Computed values

- PbAu2Y2 in P42/mnm: r²SCAN ρλ product along the least favorable axis 42.4 ×10⁻¹⁶ Ω m²
- PaCaO2N in I4/mcm: r²SCAN NN Pa–N separation 2.15 Å, NN Pa–O separation 2.24 Å, NN Ca–O separation 2.53 Å
- PaTl5S4 in C2/m: r²SCAN+rVV10 size of the spin moment per protactinium atom with spin-orbit interaction included 0.78 μB
- InAuCuPd in F-43m: r²SCAN E_form -0.24 eV/atom
- La2Ru2Ge2C in C2/m: r²SCAN La 5d contribution to N(EF) in states per eV per La atom 0.66, La 4f contribution to N(EF) in states per eV per La atom 0.079, Ru 4d contribution to N(EF) in states per eV per Ru atom 0.61, Ge 4s contribution to N(EF) in states per eV per Ge atom 0.028, Ge 4p contribution to N(EF) in states per eV per Ge atom 0.27, C 2p contribution to N(EF) in states per eV per C atom 0.17
- Ga2Rh3Ni3 in Pmmm: r²SCAN magnetization M 0.00 μB/atom
- manganese borohydride (Mn(BH4)2) in I41/acd: r²SCAN electron effective mass for density of states calculations 12 m_0, electron effective density of states (Nc) at 300 K 1.1e+21 cm^-3, gap to the next-higher conduction band in the same spin channel 0.00 eV, valence-band hole effective mass 4.7 m_0, effective hole mass for density of states calculations 6.3 m_0, VB effective density of states at 300 K 3.9e+20 cm^-3
- Nb4CaSe8 in C2/m: HSE computed Eg^dir 0.16 eV
- Ir3CaGe2 in P6/mmm: r²SCAN CIELAB lightness L* 83, redness (a*) -5, CIELAB b* 12, chroma (C*ab) 13
- Sr2NiP2 in C2/m: r²SCAN CIELAB lightness L* 65, redness (a*) 1, CIELAB b* 3, chroma (C*ab) 3
- MgIn2F4 in C2/c: r²SCAN E_form -2.65 eV/atom
- hexagonal close-packed aluminum: r²SCAN interband imaginary permittivity ε″ at 0.5 eV 35, interband imaginary permittivity ε″ at 0.75 eV 49, interband imaginary permittivity ε″ at 1 eV 68, interband imaginary permittivity ε″ at 1.25 eV 87, interband imaginary permittivity ε″ at 1.5 eV 40, interband imaginary permittivity ε″ at 2 eV 15